compound, system, functional, remark, result
amorphous In-Ga oxide (In:Ga = 1:2), "108 O atoms, defect-free, quenched sample 8", LAK on r²SCAN geometries, such values missed their lab check; a learned potential made the glass, average absolute nuclear quadrupole coupling constant C_Q of ¹⁷O across all sites 4.50 MHz; ⟨abs(C_Q)⟩ of ¹⁷O over the 3 sites with 2 metal–O bonds each 4.43 MHz; ⟨abs(C_Q)⟩ of ¹⁷O over the 87 sites with 3 metal–O bonds each 4.85 MHz; ⟨abs(C_Q)⟩ of ¹⁷O over the 18 sites with 4 metal–O bonds each 2.80 MHz
amorphous oxide with a metal composition of In:Ga:Zn = 2:1:2, in the absence of defects, HSE06 on r²SCAN geometries, such values missed their lab check; a learned potential made the glass, "mean absolute C_Q(¹⁷O), avg. of 7 quenched samples 3.40 MHz; average absolute oxygen-17 quadrupole coupling constant C_Q (smallest of 7 quenched samples) 3.18 MHz; largest site-averaged ¹⁷O C_Q magnitude among 7 quenched models 3.58 MHz; 1σ scatter of the mean quadrupole coupling constant magnitude C_Q of ¹⁷O over 7 quenched samples 0.15 MHz; mean magnitude of the ⁶⁷Zn nuclear quadrupole coupling constant C_Q, averaged over 7 quenched samples 21.3 MHz; mean size of the quadrupole coupling C_Q of ⁶⁷Zn, lowest of 7 quenched samples 19.2 MHz"
amorphous Ga-Zn oxide (Ga:Zn = 1:5), "78 O atoms, defect-free, quenched sample 4", LAK on r²SCAN geometries, such values missed their lab check; a learned potential made the glass, average absolute nuclear quadrupole coupling constant C_Q of ¹⁷O across all sites 2.85 MHz; ⟨abs(C_Q)⟩ of ¹⁷O over the 25 sites with 3 metal–O bonds each 4.19 MHz; ⟨abs(C_Q)⟩ of ¹⁷O over the 53 sites with 4 metal–O bonds each 2.23 MHz
amorphous In-Ga-Zn oxide (In:Ga:Zn = 2:1:3), "90 O atoms, defect-free, quenched sample 7", LAK on r²SCAN geometries, such values missed their lab check; a learned potential made the glass, average absolute nuclear quadrupole coupling constant C_Q of ¹⁷O across all sites 3.01 MHz; ⟨abs(C_Q)⟩ of ¹⁷O over the 34 sites with 3 metal–O bonds each 4.20 MHz; ⟨abs(C_Q)⟩ of ¹⁷O over the 54 sites with 4 metal–O bonds each 2.34 MHz
amorphous indium zinc oxide with an atomic In:Zn ratio of 1:5, "78 O atoms, undefected host, quenched structure no. 3", r²SCAN with semicore states, such values missed their lab check; a learned potential made the glass, average absolute nuclear quadrupole coupling constant C_Q of ¹⁷O across all sites 2.38 MHz; ⟨abs(C_Q)⟩ of ¹⁷O over the 4 sites with 3 metal–O bonds each 4.38 MHz; ⟨abs(C_Q)⟩ of ¹⁷O over the 71 sites with 4 metal–O bonds each 2.26 MHz; ⟨abs(C_Q)⟩ of ¹⁷O over the 3 sites with 5 metal–O bonds each 2.52 MHz
amorphous In-Zn oxide (In:Zn = 1:2), "84 O atoms, defect-free, quenched sample 3", LAK on r²SCAN geometries, such values missed their lab check; a learned potential made the glass, average absolute nuclear quadrupole coupling constant C_Q of ¹⁷O across all sites 2.11 MHz; ⟨abs(C_Q)⟩ of ¹⁷O over the 3 sites with 3 metal–O bonds each 3.70 MHz; ⟨abs(C_Q)⟩ of ¹⁷O over the 76 sites with 4 metal–O bonds each 2.04 MHz; ⟨abs(C_Q)⟩ of ¹⁷O over the 5 sites with 5 metal–O bonds each 2.18 MHz